Computed values

crystal & space group & case & method & energy in PBE above the lower structure in its try's report [meV per atom] \\
\hline
tetragonal PdBi₂ & - & compare: structure & PBE against the same structure & 51 \\
CaAl2O4 & P21/m & compare: structure & PBE against the same structure & 1 \\